Calculated properties

Q: What does DFT-PBE give for the AgCuAu2Sn2 (100) surface in Immm (6.0 Å thick)?
A: The nearest-neighbor distance averaged over all atoms is 2.729 Å, the slab thickness between the outermost nuclei is 3.917 Å and the shortest interatomic distance is 2.649 Å.

Task: estimate the DFT-PBE result for the Ti2CN (110) surface in P4/mmm (8.5 Å thick).
Answer: density of states within about 0.2 eV of the Fermi energy 0.262 states/eV per atom

Task: estimate the MS2 result for Sb substituting for Sn (Sb_Sn) in Heusler VFe2Sn (25% Sb-doped) (remark: not the ground state).
Answer: density of states within about 0.4 eV of the Fermi energy 0.648 states/eV per atom, spin polarisation near the Fermi level 69.16 %, net spin magnetic moment per cell 4.988 μB and largest on-site spin moment 0.678 μB

Task: estimate the DFT-PBE result for Si substituting for B in a sheet of BP (1 in 16).
Answer: energy of substitution 1.69 eV

Q: What does HSE06@PBE give for the (110) surface of zinc-blende AlAs in F-43m (12.2 Å film)?
A: The conduction band minimum below the vacuum level is 4.02 eV.
In experiments on AlAs (zincblende, F-43m), the electron affinity is 3.51 eV (298 K).

Q: What does DFT-PBE give for Hg substituting for Cd (site 2 of 2) in CdAlGaS4 in P2 (1 in 4)?
A: The a-axis length is 5.636 Å, the b-axis length is 10.31 Å, the c is 5.642 Å, the average of the 4 shortest interatomic distances from the doping site is 2.591 Å and the per-atom volume change ΔV/V0 is 0.064 %.

Task: estimate the PET-OMat-S (machine-learned potential) result for a neutral Al-on-In antisite (AlIn) in In2GaAlAs4 in P-42m (vs. pure elements, 32 atoms/cell).
Answer: defect formation enthalpy ΔHf -0.48 eV

Task: estimate the DFT-PBE result for an atomically thin sheet of Bi2Sb2Se5S.
Answer: conduction band minimum below the vacuum level 5.05 eV

Task: estimate the MACE-MPA-0 (machine-learned potential) result for a neutral Mg vacancy in MgZn2S2Se in P3m1 (24-atom cell, from the pure elements).
Answer: defect formation enthalpy ΔHf 4.69 eV

Task: estimate the DFT-PBE result for the (11-20) surface of NaCrSe2 in R-3m (5.7 Å film).
Answer: net magnetic moment μ 0.75 μB per atom

Task: estimate the SevenNet-0 (machine-learned potential) result for the aluminum tantalate (100) surface in C2/m (17.4 Å thick).
Answer: surface formation energy 1.36 J/m²

Q: What does PBE+U give for Co substituting for Si (CoSi) (site 3 of 11) in GeSi11 in P3m1 (1 out of 33) (remark: doubtful: the moment doesn't fit the electron count, so bands are partly filled on this k-mesh)?
A: The net spin magnetic moment per cell is 1.238 μB and the largest on-site spin moment is 0.943 μB.

Task: estimate the DFT-PBE result for Sn3Si2GeC6 in Cm.
Answer: mean high-frequency relative permittivity 8.761

Task: estimate the PBE+D3(BJ) result for an atomically thin sheet of 3R-niobium disulfide (2L).
Answer: E_vac − EF 6.09 eV

Q: What does vdW-DF2 give for a neutral Hf vacancy (VHf) in hafnium titanate in Pmn21 (vs. pure elements, 24 atoms/cell) (remark: doubtful: the cell isn't fully relaxed)?
A: The defect formation enthalpy ΔHf is 16.45 eV.

Task: estimate the DFT-PBEsol result for the Mo2SiGe (100) surface in P21 (14.8 Å thick) (remark: doubtful: it includes the strain energy of another functional's geometry).
Answer: surface formation energy 2.02 J/m²

Q: What does DFT-PBEsol give for Zr3C2 in R-3c?
A: The heat of formation is -0.70 eV atom⁻¹.

Q: What does optB88-vdW give for BaSc2B2O7 in R32?
A: The electron effective mass m* is 0.61 mₑ.

Task: estimate the DFT-PBE result for F substituting for O (FO) in Y2BiO2 in I4/mmm (ε_biaxial = -0.75%, strain plane (001) in the ordered-cell basis, doping level 1/10).
Answer: density of states within about 0.4 eV of the Fermi energy 0.117 states/eV per atom

Q: What does DFT-PBEsol give for an atomically thin sheet of In2Sb6Se6Te5S?
A: The ionization energy is 5.36 eV.

Task: estimate the PBE+D3(BJ) result for LiGaS2 in C2.
Answer: static k value 9.3

Q: What does rSCAN give for C substituting for N (CN) in calcium diazenide in I4/mmm (25% C-doped)?
A: The density of states within about 0.4 eV of the Fermi energy is 0.349 states/eV per atom.

Task: estimate the DFT-PBEsol result for cubic perovskite YAlO3 in Pm-3m.
Answer: a-axis length 3.672 Å, mass density 5.494 g/cm³, nearest-neighbor distance averaged over all atoms 1.988 Å and average distance between Y and its 12 nearest neighbours 2.597 Å
When YAlO3 (orthorhombic perovskite, Pnma) is measured, the density is 5.35 g/cm³.

Q: What does DFT-PBE give for Ga2Al2SiO8 in Cm?
A: The a-axis length is 12.23 Å, the b-axis length is 2.931 Å, the c is 9.282 Å, the mass density is 4.312 g/cm³, the nearest-neighbor distance averaged over all atoms is 1.810 Å and the β (conventional cell) is 126.0 degrees.

Task: estimate the DFT-PBE result for Se substituting for As (SeAs) (site 4 of 4) in In2Al3As4Sb in Cm (1 out of 12) (remark: doubtful).
Answer: net spin magnetic moment per cell 0.105 μB and largest on-site spin moment 0.006 μB

Q: What does DFT-PBE give for an atomically thin sheet of Ge4SeS3?
A: The conduction band minimum below the vacuum level is 3.34 eV.

Q: What does PBEsol+D3(BJ) give for N substituting for O (NO) (site 1 of 4) in CdZn3O4 in P3m1 (6.25% N-doped) (remark: doubtful)?
A: The net spin magnetic moment per cell is 0.165 μB and the largest on-site spin moment is 0.076 μB.

Task: estimate the DFT-PBEsol result for the Ta3Ga2 (100) surface in P4/mbm (10.3 Å thick).
Answer: nearest-neighbor distance averaged over all atoms 2.597 Å, slab thickness between the outermost nuclei 9.114 Å and shortest interatomic distance 2.489 Å

Task: estimate the DFT-PBEsol result for delta-molybdenum mononitride in P63mc.
Answer: a-axis length 5.680 Å and c 5.614 Å
As measured, it has a = 5.725, c = 5.608 Å (hexagonal, N superlattice).

Task: estimate the HSE06@PBE result for Na2ZnHfO4 in C2/m.
Answer: calculated lowest direct bandgap 5.147 eV

Q: What does MACE-MPA-0 (machine-learned potential) give for a neutral Zn vacancy (12-fold site) in NaZn13 in Fm-3c (28-atom cell, Zn-rich)?
A: The defect formation enthalpy ΔHf is 0.06 eV.

Task: estimate the DFT-r2SCAN result for an atomically thin sheet of TiSnSe4.
Answer: density of states within about 0.4 eV of the Fermi energy 0.211 states/eV per atom